r²SCAN with HSE06 band edges predicts that a N_i center in ordered Ga0.25Al0.75N (Pm, No. 6) (in the growth that favours it most) has a formation energy with Fermi level at valence band top (charge +2) of 3.02 eV, a formation energy with Fermi level at valence band top (charge 0) of 5.73 eV, a formation energy with Fermi level at valence band top (charge -1) of 8.53 eV and a formation energy with Fermi level at valence band top (charge -3) of 18.76 eV.
r²SCAN+rVV10 with HSE06 band edges predicts that Mg on La's site in LaBi3Se6 (P21/m) (in the growth that favours it most) has a formation energy with Fermi level at valence band top (charge +1) of 1.17 eV and a formation energy with Fermi level at valence band top (charge -1) of 1.81 eV.